Relaxed structures from a DFT study of Si on As's site at the As core of the perfect 60° dislocation in GaAs (F-43m)

They can include metastable forms and reference structures, such as a clean host or a free molecule. Learned potentials proposed many of the starting structures, and made any amorphous part.

The defect in the dipole's cell (As287Ga288Si, charge +1), relaxed in r2SCAN:
576
Lattice="18.9511 -19.7375 -0.8986 22.6495 19.7375 0.508 0 0 16.0337" pbc="T T T"
As 24.821 -0.431 -0.218
As 23.015 -3.704 0.017
Ga 18.356 -2.879 -0.004
Ga 25.321 -2.866 0.022
Ga 23.18 -6.167 0.145
As 16.122 -3.761 0.076
As 20.649 -16.858 0.209
Ga 23.026 -16.02 0.211
As 23.189 -13.552 0.239
As 25.604 -10.263 0.238
Ga 20.928 -9.451 0.222
As 20.874 -6.989 0.161
As 27.956 -6.912 0.214
Ga 16.279 -6.211 0.212
As 30.336 -3.43 0.194
Ga 16.129 -16.045 0.264
As 16.281 -13.592 0.318
Ga 25.548 -12.751 0.263
Ga 18.582 -12.744 0.262
As 18.625 -10.286 0.26
Ga 27.95 -9.429 0.281
As 14.044 -7.133 0.327
Ga 30.299 -5.985 0.279
Ga 11.678 -3.343 0.315
As 11.283 -0.942 0.336
Ga 14.087 -9.545 0.352
As 11.788 -10.305 0.499
Ga 32.879 -2.737 0.496
Ga 9.461 -6.425 0.61
As 7.147 -7.081 0.714
As 40.432 -0.438 0.662
As 33.506 -0.318 0.736
Ga 35.918 0.442 0.691
As 9.436 -4.048 0.762
As 36.465 2.864 0.833
Ga 5.141 -2.855 0.86
As 5.63 -0.424 1.027
Ga 32.14 3.961 1.005
Ga 34.446 7.027 0.953
Ga 1.202 0.443 1.05
As 8.791 2.765 1.143
As 29.904 3.104 1.143
As 32.132 6.349 1.055
Ga 8.004 0.368 1.161
Ga 27.56 7.064 1.237
Ga 29.807 10.253 1.154
Ga 11.311 3.48 1.313
As 11.309 6.02 1.278
Ga 13.651 6.934 1.345
As 13.656 9.452 1.287
As 27.515 9.481 1.253
Ga 25.325 13.586 1.332
Ga 25.446 3.74 1.417
As 18.409 6.161 1.421
As 25.311 6.183 1.355
Ga 20.717 6.987 1.41
As 20.67 9.446 1.38
Ga 16.003 10.276 1.357
Ga 22.974 10.281 1.351
As 23.023 12.736 1.376
As 16.064 12.763 1.359
Ga 18.426 13.558 1.398
As 25.483 16.039 1.405
As 16.264 2.845 1.495
As 23.21 2.861 1.513
Ga 18.569 3.699 1.51
As 18.623 16.021 1.458
Ga 20.998 16.863 1.464
As 14.516 -0.514 1.677
Ga 16.75 0.408 1.696
Ga 23.621 0.423 1.745
As 21.363 -0.437 1.768
As 28.271 -0.357 1.783
As 19.524 -3.716 2.027
Ga 21.8 -2.878 1.994
As 26.603 -3.652 2.071
Ga 14.974 -2.946 2.062
Ga 28.949 -2.768 2.128
Ga 30.27 0.9 2.071
Ga 19.541 -16.023 2.222
Ga 22.04 -12.73 2.244
As 22.093 -10.264 2.23
Ga 24.421 -9.445 2.232
As 17.425 -7.017 2.221
As 24.387 -6.97 2.167
Ga 19.703 -6.172 2.158
Ga 26.715 -6.131 2.194
As 17.207 -16.888 2.256
As 19.712 -13.564 2.26
Ga 15.188 -12.747 2.339
As 29.117 -10.303 2.308
Ga 17.487 -9.467 2.27
As 31.476 -6.879 2.315
As 12.856 -4.035 2.279
As 15.207 -10.314 2.363
Ga 12.915 -6.428 2.363
Ga 10.636 -9.549 2.531
Ga 33.855 -6.118 2.459
As 34.016 -3.635 2.507
As 10.619 -7.151 2.584
Ga 36.454 -2.862 2.569
Ga 6.053 -6.234 2.737
As 36.975 -0.433 2.685
Ga 39.358 0.417 2.676
As 6.107 -3.811 2.828
Ga 8.36 -3.029 2.755
Ga 32.575 0.727 2.785
As 11.153 -0.862 2.899
Ga 35.467 3.782 2.859
As 35.543 6.204 2.938
As 2.28 -0.415 3.049
As 33.175 3.082 2.979
Si 8.828 -0.707 3.068
Ga 4.662 0.438 3.085
As 5.211 2.87 3.112
Ga 30.995 7.102 3.084
As 30.961 9.503 3.138
Ga 7.652 3.644 3.152
Ga 28.761 3.898 3.165
As 7.754 6.132 3.177
As 28.717 6.305 3.225
Ga 10.128 6.912 3.257
As 24.108 9.45 3.348
Ga 12.487 10.33 3.27
Ga 26.387 10.294 3.273
As 26.409 12.726 3.319
As 12.658 2.785 3.383
As 26.597 2.913 3.428
As 14.883 6.144 3.373
As 21.883 6.161 3.42
Ga 17.216 6.98 3.412
Ga 24.162 7.004 3.364
As 17.183 9.453 3.371
Ga 19.513 10.269 3.385
As 19.574 12.733 3.4
Ga 21.903 13.565 3.393
Ga 24.434 16.891 3.436
Ga 13.209 0.381 3.534
As 19.77 2.864 3.539
Ga 15.013 3.668 3.461
Ga 22.045 3.708 3.503
As 22.099 16.023 3.458
Ga 20.174 0.421 3.739
Ga 27.042 0.498 3.735
As 17.913 -0.439 3.752
As 24.821 -0.43 3.793
As 23.015 -3.704 4.029
Ga 18.349 -2.877 4.01
Ga 25.322 -2.866 4.032
As 16.111 -3.751 4.093
Ga 11.6 -3.101 4.116
As 20.652 -16.859 4.217
Ga 23.03 -16.021 4.218
As 23.191 -13.553 4.248
As 25.606 -10.263 4.249
Ga 20.929 -9.451 4.232
As 20.875 -6.989 4.172
As 27.957 -6.911 4.224
Ga 16.273 -6.201 4.223
Ga 23.181 -6.167 4.155
As 30.337 -3.43 4.204
Ga 16.13 -16.045 4.273
As 16.282 -13.592 4.33
Ga 25.549 -12.752 4.275
Ga 18.583 -12.744 4.272
As 18.627 -10.286 4.271
Ga 27.951 -9.428 4.293
Ga 30.3 -5.985 4.289
Ga 14.08 -9.516 4.39
As 14.03 -7.096 4.39
As 11.789 -10.3 4.512
Ga 32.88 -2.737 4.506
Ga 9.482 -6.345 4.604
As 7.17 -7.04 4.715
As 9.43 -3.943 4.69
As 40.435 -0.439 4.67
As 33.507 -0.318 4.746
Ga 35.919 0.442 4.701
As 36.466 2.864 4.843
Ga 5.179 -2.845 4.868
Ga 32.14 3.964 5.014
Ga 34.446 7.032 4.964
As 5.784 -0.434 5.068
Ga 1.206 0.441 5.057
Ga 8.261 0.366 5.083
As 32.133 6.353 5.065
As 8.834 2.789 5.177
As 29.903 3.108 5.152
Ga 27.567 7.078 5.247
Ga 29.82 10.286 5.163
Ga 11.34 3.515 5.348
As 11.315 6.043 5.289
As 13.66 9.46 5.296
As 27.528 9.499 5.261
Ga 25.334 13.592 5.343
Ga 25.449 3.747 5.426
As 18.409 6.162 5.43
As 25.317 6.191 5.364
Ga 13.658 6.945 5.357
Ga 20.717 6.989 5.42
As 20.672 9.448 5.389
Ga 16.006 10.281 5.367
Ga 22.977 10.284 5.36
As 23.031 12.74 5.387
As 16.066 12.766 5.368
Ga 18.428 13.56 5.408
As 25.511 16.045 5.423
As 16.257 2.858 5.502
As 23.213 2.865 5.524
Ga 18.567 3.699 5.518
As 18.625 16.023 5.467
Ga 21 16.863 5.473
As 14.388 -0.514 5.601
Ga 16.647 0.41 5.675
As 21.366 -0.434 5.78
As 28.27 -0.355 5.793
Ga 23.623 0.428 5.756
As 19.52 -3.712 6.037
Ga 21.796 -2.875 6.003
As 26.603 -3.652 6.081
Ga 14.906 -2.932 6.053
Ga 28.949 -2.767 6.137
Ga 30.269 0.903 6.079
Ga 19.543 -16.023 6.229
As 22.095 -10.265 6.239
Ga 24.423 -9.446 6.243
As 17.423 -7.01 6.23
As 24.388 -6.97 6.177
Ga 19.701 -6.169 6.166
Ga 26.715 -6.131 6.204
As 12.685 -3.78 6.242
As 17.209 -16.89 6.263
As 19.714 -13.564 6.269
Ga 15.187 -12.746 6.348
Ga 22.042 -12.731 6.253
As 29.118 -10.302 6.319
Ga 17.487 -9.46 6.278
As 31.477 -6.879 6.325
As 15.21 -10.313 6.376
Ga 12.845 -6.22 6.355
Ga 10.639 -9.514 6.531
Ga 33.856 -6.118 6.468
As 34.018 -3.635 6.516
As 10.607 -7.108 6.584
Ga 36.456 -2.862 6.578
Ga 6.082 -6.201 6.748
As 36.977 -0.434 6.694
Ga 39.362 0.416 6.684
As 6.176 -3.767 6.844
Ga 8.478 -3.071 6.785
Ga 32.573 0.728 6.792
Ga 35.466 3.783 6.867
As 35.543 6.205 6.946
As 2.297 -0.415 7.046
As 33.174 3.083 6.987
As 9.084 -0.709 7.12
Ga 4.686 0.432 7.062
As 5.215 2.867 7.116
Ga 30.999 7.117 7.091
As 30.967 9.52 7.145
Ga 7.651 3.643 7.17
Ga 28.763 3.905 7.174
As 7.758 6.13 7.189
As 28.721 6.313 7.234
Ga 10.133 6.914 7.273
Ga 12.488 10.33 7.281
Ga 26.399 10.309 7.281
As 26.434 12.746 7.328
As 12.672 2.739 7.369
As 26.599 2.917 7.437
As 14.883 6.141 7.384
As 21.885 6.164 7.428
Ga 17.213 6.979 7.421
Ga 24.165 7.011 7.372
As 17.183 9.453 7.379
As 24.117 9.459 7.356
Ga 19.513 10.269 7.394
As 19.575 12.733 7.409
Ga 21.905 13.566 7.401
Ga 24.439 16.892 7.442
Ga 13.157 0.281 7.527
As 19.765 2.866 7.547
Ga 14.995 3.661 7.466
Ga 22.042 3.709 7.512
As 22.104 16.023 7.465
As 17.869 -0.434 7.733
Ga 20.141 0.418 7.731
Ga 27.042 0.502 7.745
As 24.82 -0.427 7.803
As 23.013 -3.701 8.036
Ga 18.317 -2.87 8.005
Ga 25.32 -2.864 8.04
As 16.075 -3.741 8.083
As 20.654 -16.86 8.224
Ga 23.031 -16.026 8.223
Ga 20.929 -9.448 8.238
As 20.874 -6.987 8.178
As 27.957 -6.913 8.234
Ga 16.257 -6.187 8.224
Ga 23.18 -6.164 8.163
As 30.337 -3.431 8.212
Ga 16.129 -16.046 8.279
As 16.284 -13.594 8.334
As 23.192 -13.557 8.256
Ga 25.552 -12.757 8.286
Ga 18.582 -12.74 8.277
As 18.627 -10.283 8.277
As 25.607 -10.267 8.259
Ga 27.951 -9.431 8.304
As 13.995 -7.037 8.346
Ga 30.3 -5.986 8.298
Ga 14.062 -9.47 8.369
Ga 11.649 -3.031 8.353
As 11.161 -0.659 8.427
As 11.783 -10.284 8.512
Ga 32.878 -2.737 8.513
Ga 9.47 -6.363 8.624
As 7.162 -7.047 8.731
As 9.475 -3.978 8.748
As 40.444 -0.44 8.676
Ga 35.915 0.442 8.706
As 33.504 -0.318 8.752
As 36.466 2.863 8.85
Ga 5.185 -2.857 8.88
Ga 32.141 3.97 9.021
Ga 34.446 7.044 8.968
As 5.734 -0.439 9.086
Ga 8.156 0.346 9.11
Ga 1.221 0.44 9.057
As 32.134 6.359 9.071
As 8.829 2.758 9.177
As 29.905 3.11 9.159
Ga 29.816 10.281 9.173
Ga 11.352 3.473 9.328
As 11.315 6.018 9.295
Ga 27.564 7.076 9.255
As 13.658 9.454 9.306
As 27.525 9.496 9.27
Ga 25.446 3.745 9.435
As 18.408 6.161 9.438
As 25.315 6.19 9.372
Ga 13.652 6.937 9.364
Ga 20.716 6.989 9.428
As 20.673 9.448 9.397
Ga 16.005 10.278 9.375
Ga 22.978 10.284 9.368
As 23.034 12.74 9.394
As 16.066 12.764 9.377
Ga 18.428 13.559 9.416
Ga 25.338 13.591 9.35
As 25.515 16.043 9.428
As 16.254 2.848 9.507
As 23.209 2.864 9.531
Ga 18.558 3.698 9.527
As 18.627 16.022 9.475
Ga 21.004 16.863 9.48
As 14.444 -0.523 9.632
Ga 16.677 0.402 9.712
As 21.345 -0.433 9.779
As 28.274 -0.354 9.799
Ga 23.608 0.426 9.759
As 19.505 -3.709 10.032
Ga 21.784 -2.874 10.005
As 26.603 -3.65 10.088
Ga 14.931 -2.924 10.085
Ga 28.95 -2.766 10.145
Ga 30.271 0.906 10.087
Ga 19.54 -16.021 10.233
As 22.094 -10.263 10.244
Ga 24.421 -9.441 10.247
As 17.414 -7.007 10.228
As 24.388 -6.967 10.182
Ga 19.693 -6.166 10.169
Ga 26.715 -6.129 10.212
As 17.208 -16.891 10.268
As 19.713 -13.562 10.273
Ga 15.184 -12.737 10.342
Ga 22.039 -12.728 10.256
As 29.118 -10.314 10.328
Ga 17.482 -9.457 10.281
As 31.475 -6.883 10.333
As 12.755 -3.873 10.338
As 15.201 -10.301 10.353
Ga 12.871 -6.286 10.387
Ga 10.638 -9.525 10.543
Ga 33.854 -6.12 10.475
As 34.015 -3.637 10.523
As 10.611 -7.124 10.598
Ga 36.452 -2.863 10.583
As 36.972 -0.434 10.697
Ga 39.354 0.415 10.682
Ga 6.076 -6.207 10.762
Ga 8.466 -3.087 10.807
Ga 32.575 0.729 10.8
As 6.166 -3.773 10.864
Ga 35.467 3.786 10.872
As 35.542 6.209 10.948
As 33.176 3.084 10.993
As 2.29 -0.414 11.062
Ga 4.675 0.435 11.091
As 5.208 2.866 11.13
Ga 30.998 7.112 11.099
As 9.072 -0.724 11.165
Ga 7.651 3.619 11.175
Ga 28.762 3.903 11.181
As 7.76 6.113 11.197
As 28.719 6.31 11.241
As 30.965 9.514 11.154
Ga 10.136 6.895 11.278
Ga 12.486 10.325 11.289
Ga 26.397 10.306 11.291
As 26.429 12.742 11.339
As 12.666 2.716 11.371
As 26.598 2.916 11.444
As 14.879 6.13 11.391
As 21.883 6.163 11.437
Ga 17.209 6.973 11.428
Ga 24.163 7.009 11.381
As 17.181 9.448 11.387
As 24.115 9.457 11.364
Ga 19.512 10.267 11.401
As 19.575 12.731 11.416
Ga 21.906 13.565 11.408
Ga 24.444 16.89 11.45
Ga 13.146 0.257 11.527
Ga 14.989 3.647 11.469
Ga 22.04 3.708 11.521
As 22.106 16.022 11.473
As 19.764 2.863 11.555
Ga 27.04 0.5 11.748
As 17.886 -0.441 11.762
As 24.818 -0.429 11.804
Ga 20.151 0.418 11.751
As 23.01 -3.702 12.037
Ga 18.336 -2.877 12.022
Ga 25.317 -2.865 12.045
As 16.097 -3.748 12.106
As 20.646 -16.857 12.23
Ga 23.021 -16.014 12.232
Ga 20.927 -9.449 12.243
As 20.871 -6.987 12.181
As 27.957 -6.913 12.24
Ga 16.268 -6.195 12.237
Ga 23.177 -6.165 12.168
As 30.337 -3.43 12.22
Ga 16.13 -16.045 12.282
As 16.281 -13.592 12.332
As 23.187 -13.549 12.261
Ga 18.582 -12.742 12.284
Ga 25.547 -12.749 12.284
As 18.624 -10.284 12.28
As 25.604 -10.261 12.261
Ga 27.951 -9.431 12.308
Ga 30.3 -5.986 12.305
Ga 14.078 -9.519 12.378
As 14.027 -7.101 12.358
Ga 11.648 -3.066 12.367
As 11.787 -10.301 12.52
Ga 32.879 -2.737 12.521
As 11.164 -0.694 12.472
Ga 9.472 -6.382 12.636
As 7.16 -7.057 12.741
As 40.421 -0.439 12.678
Ga 35.92 0.443 12.714
As 9.471 -3.996 12.765
As 33.507 -0.318 12.76
Ga 5.175 -2.859 12.898
As 36.466 2.865 12.856
Ga 32.14 3.963 13.028
Ga 34.446 7.032 12.975
As 5.722 -0.443 13.114
Ga 1.184 0.446 13.055
As 32.133 6.351 13.078
Ga 8.161 0.326 13.162
As 8.821 2.744 13.198
As 29.904 3.104 13.166
Ga 29.814 10.272 13.181
Ga 11.341 3.446 13.328
As 11.315 6 13.307
Ga 27.564 7.072 13.264
As 13.656 9.448 13.314
As 27.522 9.492 13.279
Ga 25.447 3.744 13.442
As 18.404 6.154 13.446
As 25.314 6.188 13.38
Ga 13.65 6.928 13.37
Ga 20.712 6.984 13.436
As 20.669 9.444 13.405
Ga 16.002 10.274 13.382
Ga 22.975 10.281 13.376
As 23.028 12.737 13.403
As 16.063 12.761 13.384
Ga 18.424 13.557 13.422
Ga 25.333 13.586 13.36
As 25.508 16.039 13.441
As 16.248 2.835 13.516
As 23.211 2.863 13.538
Ga 18.555 3.689 13.535
As 18.62 16.02 13.48
Ga 20.993 16.861 13.482
As 14.413 -0.54 13.681
Ga 16.664 0.387 13.726
As 21.366 -0.436 13.787
As 28.27 -0.356 13.806
Ga 23.623 0.426 13.767
As 19.524 -3.715 14.044
Ga 21.799 -2.877 14.015
As 26.601 -3.652 14.094
Ga 14.947 -2.937 14.107
Ga 30.27 0.899 14.093
Ga 19.54 -16.023 14.244
As 17.426 -7.016 14.238
As 24.385 -6.969 14.189
Ga 19.703 -6.171 14.179
Ga 26.713 -6.131 14.218
Ga 28.947 -2.767 14.152
As 17.205 -16.886 14.277
As 19.711 -13.563 14.283
Ga 22.038 -12.729 14.267
As 22.091 -10.263 14.252
As 29.117 -10.309 14.333
Ga 17.488 -9.467 14.29
Ga 24.42 -9.445 14.255
As 31.476 -6.881 14.341
As 12.791 -3.955 14.302
Ga 15.19 -12.758 14.353
As 15.214 -10.329 14.366
Ga 12.885 -6.361 14.379
Ga 33.855 -6.119 14.484
As 34.016 -3.635 14.532
Ga 10.638 -9.548 14.55
As 10.61 -7.151 14.606
Ga 36.454 -2.862 14.593
As 36.975 -0.433 14.709
Ga 39.359 0.418 14.698
Ga 6.073 -6.217 14.771
Ga 8.469 -3.123 14.83
Ga 32.574 0.727 14.808
As 6.159 -3.782 14.878
Ga 35.466 3.781 14.881
As 33.174 3.081 15.002
As 35.543 6.202 14.959
As 2.238 -0.413 15.054
Ga 4.594 0.454 15.069
As 5.197 2.874 15.13
Ga 30.996 7.101 15.106
Ga 7.638 3.651 15.175
Ga 28.762 3.896 15.189
As 7.751 6.136 15.194
As 28.717 6.302 15.249
As 30.962 9.501 15.161
As 9.007 -0.747 15.273
Ga 10.13 6.902 15.277
Ga 12.486 10.327 15.295
Ga 26.394 10.302 15.299
As 26.424 12.738 15.348
As 12.656 2.718 15.41
As 14.876 6.125 15.4
As 21.884 6.162 15.444
Ga 17.208 6.969 15.436
Ga 24.163 7.007 15.388
As 17.178 9.445 15.395
As 24.112 9.455 15.372
Ga 19.509 10.264 15.409
As 19.569 12.728 15.424
Ga 21.898 13.562 15.416
As 26.597 2.912 15.452
Ga 14.999 3.644 15.484
Ga 22.044 3.708 15.528
As 22.088 16.019 15.477
Ga 24.417 16.888 15.451
As 19.768 2.862 15.562
Ga 13.287 0.321 15.66
As 17.915 -0.444 15.757
Ga 20.174 0.418 15.752
Ga 27.042 0.498 15.759
